Q: What does r2SCAN+rVV10 give for a neutral Al vacancy in GaAlTe2 [Cm] (Al-rich)?
A: The E_f is 2.0 eV.